Calculated properties

According to ωB97M-V//r2SCAN+rVV10 with a CCSD(T) cluster correction, the etch step (*Si)SiF3 + HCl(g) → *SiH + SiClF3(g) (HCl breaking the last Si-Si back bond; once the site has reacted with 2 HF) on silicon (100)-(2×1) with a single hydrogen on each dimer atom (1.18 nm² cell) (remark: not checked against measurements) has an adsorption energy before reaction (negative if bound) of -0.19 eV.